## Rh<sub>3</sub>In (space group I4/mmm, #139)
hybrid DFT (HSE06) results
remark: doubtful: it includes the strain energy of another functional's geometry
ΔH<sub>f</sub>: -0.31 eV atom⁻¹

## TiNi<sub>4</sub> (space group I4/m, #87), (110) surface plane, 7.9 Å film
hybrid DFT (HSE06) results
vacuum work function: 4.18 eV

## HfZrCS (space group P6<sub>3</sub>mc, #186), bromine substitutional on sulfur, 1 in 8
DFT (r2SCAN) results
near-Fermi-level density of states (DOS, window half-width ≈ 0.4 eV): 0.250 states/eV per atom

## K2PbSSe (space group P21/m)
DFT-PBEsol results
ΔH<sub>f</sub>: -0.88 eV atom⁻¹

## Ti5WRu6 (space group Immm)
DFT-PBEsol results
ΔH<sub>f</sub>: -0.59 eV atom⁻¹

## InCu3Ga4O8 (space group Pmm2), neutral O vacancy (site 2 of 4), 32-atom cell
DFT-PBEsol results
remark: doubtful
total spin moment m<sub>s</sub> of the cell: 0.096 μB

## HfPdNiAl (space group P-3m1, #164), neutral antisite palladium on the hafnium sublattice, 32-atom cell
r2SCAN+SOC results
near-Fermi-level density of states (DOS, window half-width ≈ 0.4 eV): 0.511 states/eV per atom

## ordered PbSnS<sub>1.5</sub>Te<sub>0.5</sub> (space group P-1, #2)
DFT-PBEsol results
remark: doubtful: it relaxed to a cell whose proportions differ from the given one's by over 8%; without LO-TO splitting
top zone-centre optical mode: 195 1/cm

## AgCu<sub>2</sub>AuSn<sub>2</sub> (space group Cmcm, #63), (010) surface plane, 12.6 Å film
hybrid DFT (HSE06) results
near-Fermi-level density of states (DOS, window half-width ≈ 0.2 eV): 0.243 states/eV per atom

## Ta<sub>2</sub>VFe (space group P4/mmm, #123)
PET-OMat-S (machine-learned potential) results
incompressibility: 194 GPa

## PdCuIn4 (space group P4/mmm)
DFT-PBEsol results
elastic constant C<sub>11</sub>: 121.3 GPa
elastic constant C<sub>12</sub>: 54.50 GPa
elastic constant C<sub>13</sub>: 58.84 GPa
elastic constant C<sub>33</sub>: 134.0 GPa
elastic constant C<sub>44</sub>: 32.47 GPa

## LiTiTe2 (space group P-3m1), (10-10) surface, 10.1 Å film
DFT (LDA) results
calculated VBM–CBM gap: 0.00 eV

## AuInSn (space group F-43m, #216), (110) surface plane, 9.3 Å film
DFT (LDA) results
surface energy σ: 0.79 J m⁻²

## CoNi<sub>4</sub> (space group I4/m, #87), (001) surface plane, 3.5 Å film
DFT-PBEsol results
surface energy σ: 2.68 J m⁻²

## Ti2CrCo (space group P4/mmm)
MACE-MPA-0 (machine-learned potential) results
volume per atom: 13.4 Å^3/atom

## In<sub>2</sub>PbBr<sub>6</sub> (space group R3, #146), neutral copper interstitial defect, 36-atom cell
DFT (LDA) results
total spin moment m<sub>s</sub> of the cell: 0.937 μB
maximum site-projected spin moment: 0.316 μB

## MgMoF<sub>6</sub> (space group C2/m, #12)
rVV10 results
remark: without LO-TO splitting
top zone-centre optical mode: 604 1/cm

## SnZn2Sb2 (space group I4cm), (100) surface, 8.3 Å film
hybrid DFT (HSE06) results
calculated VBM–CBM gap: 0.00 eV

## K<sub>2</sub>PdS<sub>2</sub> (space group Immm, #71), (100) surface plane, 7.2 Å film
hybrid DFT (HSE06) results
electron affinity: 2.00 eV

## EuHg (space group Pm-3m, #221), (110) surface plane, 8.1 Å film
DFT-PBEsol results
surface energy σ: 0.74 J m⁻²

## ordered Ga<sub>0.75</sub>Al<sub>0.25</sub>As<sub>0.5</sub>Sb<sub>0.5</sub> (space group C2, #5), neutral antisite aluminum on the antimony sublattice, 48-atom cell
DFT-PBEsol results
calculated HOMO-LUMO gap: 0.000 eV

## Pd<sub>8</sub>Si<sub>2</sub>S (space group P-1, #2), neutral antisite palladium on the silicon sublattice, 33-atom cell, from the pure elements
r2SCAN+D3(BJ) results
remark: doubtful: it includes the strain energy of another functional's geometry
ΔE<sub>f</sub>: 2.91 eV

## Be<sub>12</sub>Mo (space group I4/mmm, #139), neutral molybdenum vacancy, 52-atom cell
OFR2 results
near-Fermi-level density of states (DOS, window half-width ≈ 0.4 eV): 0.177 states/eV per atom

## ordered Hg<sub>0.4</sub>Zn<sub>0.6</sub>Te (space group I-4m2, #119)
DFT-PBEsol results
ΔH<sub>f</sub>: -0.28 eV atom⁻¹